Simulation summary

Sr3RhIn3Sn2 (P31m), neutral V_{Sr}, relative to the pure elements, supercell of 27 atoms by DFT (PBEsol) → formation energy 3.03 eV
MgZn3W4O16 (P2), neutral Zn_{W} (site 1 of 3), 24-site supercell by HLE16 → net spin moment of the cell 4 μB, largest spin moment on one atom 0.944 μB
Sc3Ir2Ga4, (001) film, about 14 Å thick (on the ordered crystal's own axes) by DFT (PBEsol) → density of states within about 0.2 eV of the Fermi level 0.577 states/eV per atom
TiSe2 (R-3m), free-standing 2D crystal, 3L by optB88-vdW (remark: doubtful) → work function 5.64 eV